First-principles data

W(110) (clean surface), HfCl4 adsorbed on a full inhibitor layer of phenol (bound by phenol → C6H5O* + ½ H2; 2.7 per nm²), in-plane cell area 1.48 nm² by optB88-vdW//r2SCAN+rVV10 (remark: not checked against measurements) => molecular adsorption energy (negative if bound) -0.92 eV
Ru(0001) (clean surface), (tert-butylimido)tris(dimethylamido)tantalum adsorbed on a full inhibitor layer of butanethiol (bound by BuSH → C4H9S* + ½ H2; 5.7 per nm²), less one molecule per cell,, at a gas pressure of 10 Pa, in a 1.57 nm² simulation cell by transition-state theory on rev-vdW-DF2//r2SCAN+rVV10 (remark: not checked against measurements; with estimated vibrations) => log10 of the equilibrium fractional coverage by the intact molecule, ignoring reactions (250 °C) -10.4